Computed values

Calculations on the reaction C4H9S* + H* → BuSH at a full inhibitor layer of butanethiol (bound by BuSH + OH* → C4H9S* + H2O; 3.8 per nm²) on hydroxylated monoclinic HfO2(-111), with 2.3 terminal OH and 2.3 bridging OH per nm² (1.31 nm² cell) with transition-state theory on HSE06-D3(BJ)//r2SCAN+rVV10 (remark: r2SCAN+rVV10 missed its lab check on layers' densities and losses; the saddle may be that of another motion) yield an E<sub>a</sub>(forward, 250 °C) in the Arrhenius rate law of 0.90 eV, a log10 of the first-order rate constant of the forward reaction in s⁻¹ at 250 °C of 4.5 and a decadic logarithm of the reverse reaction rate constant, k in s⁻¹, at 250 °C of 10.8. Calculations on Si2Cl6 adsorbed on a full inhibitor layer of butanethiol (bound by BuSH → C4H9S* + ½ H2; 5.6 per nm²) on bare TiN(100) slab (1.78 nm² cell) with transition-state theory on optB88-vdW//r2SCAN+rVV10 (remark: not checked against measurements; the reference layer relaxed to a lower form; with estimated vibrations) yield a log10 of the first-order rate constant for molecular desorption in s⁻¹ at 250 °C of 13.0.